Simulation summary

Within GGA-PBEsol, SbInO3 (Pnma) (+1.2% shear strain between [010] and [001]) is found to have an elastic strain energy of 0.455 meV per atom and a τ_shear of 0.898 GPa.
HgZn3S3Te (R3m) (+0.8% biaxial strain parallel to (0001)) was studied in PET-MAD-S 1.6 (machine-learned potential), where its elastic strain energy equals 0.899 meV per atom and its mean in-plane normal stress in the tension-positive convention equals 0.781 GPa.
Within PET-OMat-S (machine-learned potential), NaLi2AcP2 (P-3m1) (+1.6% uniaxial strain along [0001], other dimensions held) is found to have an elastic strain energy of 1.301 meV per atom and a uniaxial stress (tension positive) of 1.226 GPa.
MgPd5Al4 (P4/mmm) ((100) in-plane biaxial strain of -3%, no out-of-plane cell relaxation) was studied in OFR2 (remark: doubtful), where its elastic strain energy equals 28.11 meV per atom.
Fe5Co2Pt2Ni (P4mm) (-1.2% biaxial strain in the (100) plane) was studied in SevenNet-l3i5 (machine-learned potential), where its elastic strain energy equals 1.652 meV per atom and its mean in-plane normal stress in the tension-positive convention equals -1.668 GPa.
CrCo7 (P4/mmm) (-1.5% biaxial strain parallel to (001)) was studied in MEAM (force field), where its elastic strain energy equals 4.463 meV per atom and its mean in-plane normal stress in the tension-positive convention equals -4.385 GPa.
Within PET-OMat-S (machine-learned potential), WS3 (Pm-3m) (under uniaxial strain of +1% in the [111] direction) is found to have an elastic strain energy of 0.448 meV per atom and a uniaxial stress (tension positive) of 0.584 GPa.
Ru3Ir2Ni2 (R-3m) (+2% biaxial strain in the (10-10) plane) was studied in MACE-MPA-0 (machine-learned potential), where its elastic strain energy equals 16.25 meV per atom and its mean in-plane normal stress in the tension-positive convention equals 9.379 GPa.
Within PET-OMat-S (machine-learned potential), FeZnPb2O6 (R3) (+3% axial strain along [0001] at fixed cross-section) is found to have an elastic strain energy of 6.071 meV per atom and a uniaxial stress (tension positive) of 4.948 GPa.
Li6UO6 (R-3m) (+2% biaxial strain parallel to (0001)) was studied in GGA-PBEsol, where its elastic strain energy equals 5.041 meV per atom and its mean in-plane normal stress in the tension-positive convention equals 3.462 GPa.
Within vdW-DF2, In5Ga2PSb6 (R3m) (-1% biaxial strain parallel to (0001)) is found to have an elastic strain energy of 1.625 meV per atom and a mean in-plane normal stress in the tension-positive convention of -0.704 GPa.
Within MACE-MPA-0 (machine-learned potential), Ta2TiSiC4 (P3m1) (-1% biaxial strain in the (10-10) plane) is found to have an elastic strain energy of 2.033 meV per atom and a mean in-plane normal stress in the tension-positive convention of -2.550 GPa.
SrHOCl (P63mc) ((11-20) in-plane biaxial strain of +2.25%, no out-of-plane cell relaxation) was studied in GGA-PBEsol, where its elastic strain energy equals 4.183 meV per atom and its mean in-plane normal stress in the tension-positive convention equals 1.783 GPa.
Within EAM (force field), MgFePd6 (P4/mmm) (-1% biaxial strain parallel to (001)) is found to have an elastic strain energy of 1.219 meV per atom and a mean in-plane normal stress in the tension-positive convention of -1.351 GPa.
Na2Sc2As2O (I4/mmm) (+3.6% axial strain along [001] at fixed cross-section) was studied in SevenNet-l3i5 (machine-learned potential), where its elastic strain energy equals 5.457 meV per atom and its uniaxial stress (tension positive) equals 2.092 GPa.
Within MACE-MPA-0+D3(BJ) (machine-learned potential), ordered Bi2S0.5Te2.5 (Cm) (+0.75% shear, axes [010] and [001]) is found to have an elastic strain energy of 0.123 meV per atom and a τ_shear of 0.160 GPa.
Within MACE-MPA-0 (machine-learned potential), K2MnCl4Br2 (I4/mmm) (under uniaxial strain of +1.2% in the [001] direction) is found to have an elastic strain energy of 0.156 meV per atom and a uniaxial stress (tension positive) of 0.144 GPa.
Pt2Co3Ni2Al7 (P2/m) (+4.5% shear strain between [010] and [100]) was studied in SevenNet-l3i5 (machine-learned potential), where its elastic strain energy equals 6.190 meV per atom and its τ_shear equals 3.507 GPa.
HfSnPt2Se8 (P2/m) (+0.75% biaxial strain parallel to (001)) was studied in rev-vdW-DF2, where its elastic strain energy equals 0.896 meV per atom and its mean in-plane normal stress in the tension-positive convention equals 0.840 GPa.
Within SevenNet-0+D3(BJ) (machine-learned potential), CdSnO3 (R-3c) (-2% biaxial strain in the (0001) plane) is found to have an elastic strain energy of 10.64 meV per atom and a mean in-plane normal stress in the tension-positive convention of -6.812 GPa.
Within PET-OMAD-S (machine-learned potential), Zr8Zn4InGa3 (Immm) (-3% biaxial strain parallel to (010)) is found to have an elastic strain energy of 11.35 meV per atom and a mean in-plane normal stress in the tension-positive convention of -3.698 GPa.
Cd7Se3Te4 (R3m) (+1.2% shear, axes [1-100] and [0001]) was studied in bond-order (force field), where its elastic strain energy equals 0.237 meV per atom and its τ_shear equals 0.206 GPa.
Within r²SCAN, La2Sc4As2S (Cm) (-2.4% biaxial strain in the (001) plane) is found to have an elastic strain energy of 9.536 meV per atom and a mean in-plane normal stress in the tension-positive convention of -2.615 GPa.
Within MACE-MPA-0 (machine-learned potential), IrNiPd4 (Amm2) (-0.75% biaxial strain parallel to (001)) is found to have an elastic strain energy of 1.419 meV per atom and a mean in-plane normal stress in the tension-positive convention of -2.102 GPa.
Within GGA-PBEsol, ScBi2SeS3Cl (Cm) (+1.5% biaxial strain parallel to (001)) (remark: doubtful: it relaxed to a cell whose proportions differ from the given one's by over 8%) is found to have an elastic strain energy of 3.267 meV per atom and a mean in-plane normal stress in the tension-positive convention of 1.664 GPa.
Within GGA-PBEsol, V7Rh (I4/mmm) (-1% biaxial strain parallel to (001)) is found to have an elastic strain energy of 2.880 meV per atom and a mean in-plane normal stress in the tension-positive convention of -3.794 GPa.
M'-YTaO4 (+2.4% shear, axes [010] and [001]) was studied in PET-OMAD-S+D3(BJ) (machine-learned potential), where its elastic strain energy equals 1.307 meV per atom and its τ_shear equals 1.472 GPa.
Within SOGGA11, Rh4CuAl5 (P4/mmm) ((001) in-plane biaxial strain of +2.4%, no out-of-plane cell relaxation) is found to have an elastic strain energy of 17.17 meV per atom and a mean in-plane normal stress in the tension-positive convention of 8.432 GPa.
laitakarite (Bi4Se3) (under uniaxial strain of +1.2% in the [0001] direction) was studied in rVV10, where its elastic strain energy equals 0.414 meV per atom and its uniaxial stress (tension positive) equals 0.344 GPa.
orthorhombic KNbO3 (+1.5% shear, axes [001] and [100]) was studied in HSE06, where its elastic strain energy equals 0.720 meV per atom and its τ_shear equals 1.230 GPa.
Within r²SCAN, GeSiC (I-4m2) (+3% biaxial strain parallel to (001)) (remark: doubtful) is found to have an elastic strain energy of 19.95 meV per atom.
Within r²SCAN+D3(BJ), In4Ga2Te3Se3 (P3m1) (+2.4% biaxial strain parallel to (0001)) is found to have an elastic strain energy of 8.476 meV per atom and a mean in-plane normal stress in the tension-positive convention of 1.801 GPa.